## Ti4TeS3 [P-6m2]
PBEsol results
density of electronic states g(E) within roughly 0.2 eV on either side of the Fermi level: 0.621 states/eV per atom

## zinc-blende CdSe [F-43m]
GW (G0W0 from PBEsol) results
calculated energy band gap: 1.2 eV
experiment: band gap = 1.7 eV (zincblende, 300 K)

## NbSe2F [Amm2], pressurized to 8 GPa
PBEsol results
mean atomic volume: 23 Å³/atom

## Co2PtNiSi4 [Pm]
WC results
density of electronic states g(E) within roughly 0.2 eV on either side of the Fermi level: 0.293 states/eV per atom